{"formula": "B5 N2 P3", "sg": "Imm2", "case": "(010)-plane biaxial strain: +1%", "xc": "DFT (PBE)", "computed band gap [eV]": 0.69}
{"formula": "Hf1 Se5 W1", "sg": "Pmn2_1", "case": "under an applied pressure of 2.5 GPa", "xc": "DFT (PBE)", "computed band gap [eV]": 0.00}